compound & theory & remark & result \\
\hline
Pd (001)/rock salt-structured ScN (001) & r2SCAN+rVV10 & this method failed its lab check & work of separation 1.97 J/m²; work of adhesion (at most twice the metal's surface energy) 1.97 J/m²; contact angle 93 degrees \\
a-Ti₀.₆La₀.₄O₁.₁N₀.₄₇/GaN heterojunction & r2SCAN with hybrid band edges & a learned potential made the glass & hole barrier -0.118 eV \\
WSi₂N₄/MoTeS van der Waals heterostructure & HSE06 with r2SCAN's spin-orbit shift & - & theoretical lower sheet's gap 1.490 eV; theoretical upper sheet's gap 2.730 eV \\
KₓAg₁₋ₓNbO₃ (x = 0.5)/KNbO₃ heterostructure, strained to KNbO₃ (001) & a dielectric-dependent hybrid + SOC & - & hole barrier from the first layer into the second 0.259 eV; theoretical first layer's gap 2.712 eV; theoretical second layer's gap 2.889 eV \\
P63/mmc WSe2(0001) on P-3m1 SnSe2(0001) & r2SCAN+rVV10 & this method missed its lab check & valence offset (film less substrate) 0.84 eV; conduction offset (film less substrate) 1.01 eV \\
Tb in contact with InAlP₂ (001) & r2SCAN with HSE06 band edges & this method failed a lab check: a barrier's change between two contacts on one III–V crystal; this method failed a lab check: a barrier's change between two nitrides or other such compounds on Si or Ge; 4f levels left out & electron barrier 0.82 eV; hole barrier 1.41 eV \\
HgₓCd₁₋ₓS (x = 0.0625)/HgₓZn₁₋ₓSe (x = 0.5) heterostructure, strained to InP (110) & HSE06 + SOC & - & electron barrier from the first layer into the second -0.354 eV; hole barrier from the first layer into the second -0.753 eV; theoretical first layer's gap 1.957 eV; theoretical second layer's gap 0.850 eV \\
VSi₂ in contact with Si (100), with segregated Sn & DFT (r2SCAN) & - & interface energy 1.72 J/m² \\
Ru (0001) (P6₃/mmc) contact on Sr₃GeO (100) (Pnma) & r2SCAN+rVV10 with HSE06 band edges & this method failed a lab check: a barrier's change between two metals on one substrate & electron barrier 0.72 eV; hole barrier -0.06 eV \\
R-3m Ba3Nb2O8(0001) on P42/nmc HfO2(101) & r2SCAN+rVV10 & - & work of separation 0.89 J/m²; shortest distance across 2.08 Å; interface dipole -3.43 eV \\
LaOCl (001) (P4/nmm) on top of 1L InSe & r2SCAN+rVV10 & this method missed its lab check & static permittivity of the film's bulk crystal along the normal 10.5; electronic permittivity of the film's bulk crystal along the normal 3.95 \\
CuBr (110) (F4̄3m)/CuAlSe₂ (110) (I4̄2d) & r2SCAN+rVV10 with HSE06 band edges & this method missed its lab check & valence offset (film less substrate) -0.03 eV; conduction offset (film less substrate) -0.15 eV \\